Calculated properties

We ran hybrid DFT (HSE06) on Mg25Sn2Te27 [R3m] (well-separated dopants) and found that its minimum Sn–Sn separation is 7.980 angstrom.
We ran DFT (r2SCAN) on Sr9Al8SnSi18 [P1] (dopant pair: middle) and found that its minimum Sn–Sn separation is 4.207 angstrom.
When Sn2Pb19S15Se6 [P1] (close dopant pair) is calculated with DFT-PBEsol, the minimum Sn–Sn separation is 4.102 angstrom.